Sc adatom on free-standing single-layer hexagonal BN with a four-atom vacancy (one N plus its three nearest neighbours) and 6 O-substituted rim atoms by RPBE on r2SCAN+rVV10 geometries (remark: not checked against measurements; leaving the opening costs more) => through-plane migration barrier across the sheet from the landing site 0.37 eV
one Hf atom on substrate-free monolayer 1H-MoSe2 with a Mo-centred vacancy complex that includes all six Se neighbours, three from each face by rev-vdW-DF2 on r2SCAN+rVV10 geometries (remark: not checked against measurements; the empty opening is metastable; a trap on the path costs more to leave; leaving the opening costs more) => through-plane migration barrier across the sheet from the landing site 0.21 eV
lone antimony adatom on suspended monolayer 1H-MoTe2 with a molybdenum monovacancy by rev-vdW-DF2 on r2SCAN+rVV10 geometries (remark: not checked against measurements; a trap on the path costs more to leave; leaving the opening costs more) => through-plane migration barrier across the sheet from the landing site 0.95 eV
individual V atom on a free-standing 1H-MoSe2 membrane with a hole of one Mo atom and the six Se atoms bonded to it by r2SCAN+rVV10 (remark: not checked against measurements; the top is a crossing of two electronic states; the empty opening is metastable; a trap on the path costs more to leave; leaving the opening costs more) => through-plane migration barrier across the sheet from the landing site 0.04 eV
one Si guest atom on suspended monolayer graphene with a six-vacancy pore (one ring) by r2SCAN+rVV10 (remark: r2SCAN+rVV10 missed the one such barrier measured; the top is no saddle, but the path's highest minimum; only between two bound sites, not for getting free; leaving the opening costs more) => through-sheet diffusion barrier measured from the landing position 0.00 eV
one Se atom on free-standing graphene with a trivacancy by rev-vdW-DF2 on r2SCAN+rVV10 geometries (remark: r2SCAN+rVV10 missed the one such barrier measured; bonds of the sheet break open; only between two bound sites, not for getting free; assumes that the spin changes freely; partly strain, at r2SCAN+rVV10's lattice constant) => through-sheet diffusion barrier measured from the landing position 1.26 eV
one H atom on free-standing monolayer h-BN with a six-atom hole (one ring) whose 6 rim atoms each carry one H by r2SCAN+rVV10 (remark: r2SCAN+rVV10 missed the one such barrier measured; a lower path may be missing; changing places with one of the sheet's atoms may be far easier; changing places with one of the sheet's atoms is probably far easier) => through-sheet diffusion barrier measured from the landing position 0.53 eV, transition-state energy E_TS for penetration (isolated-atom reference) 0.05 eV, energy at the through-sheet transition state with respect to half a H2 molecule 2.38 eV, energy at the highest point of the path through the sheet, relative to an adatom on the pristine sheet 0.12 eV
Li adatom on freestanding pristine 1H-WSe2 monolayer, biaxially stretched by 6% by HSE06+rVV10 on r2SCAN+rVV10 geometries (remark: not checked against measurements) => through-plane migration barrier across the sheet from the landing site 1.99 eV